fluorosilicate glass (SiOF) with 7% F (modelled as Si36F8O68), reaction Si-F + H2S → Si-SH + HF of one molecule with one Si-F bond, at one 1.58 Å bond picked for a low transition state, with the attacked Si bonded to 1 F and 3 O, and the leaving F to 1 Si by r2SCAN+rVV10 (remark: the glass is a bond-switching model) → zero-point vibrational energy correction for the pre-reactive complex with respect to the separated molecule and glass 0.04 eV, zero-point vibrational energy (ZPVE) correction to the saddle-point energy relative to the free molecule and the gas-free glass -0.01 eV, ΔZPE of reaction (free gas + empty glass → reacted glass + gas-phase by-product) 0.03 eV
La2Si2O7 (amorphous), reaction La-O + CH3OH → La-OCH3 + H-O of one molecule with one La-O bond, at one 2.16 Å bond selected for low transition-state and product energies, attacked La coordinated by 6 O, leaving O by 3 La, La–O–La angles of 127° and 138° to the breaking bond by r2SCAN+rVV10 (remark: a learned potential made the glass; other bonds change too; the starting state may be no true minimum) → zero-point vibrational energy correction for the pre-reactive complex with respect to the separated molecule and glass 0.07 eV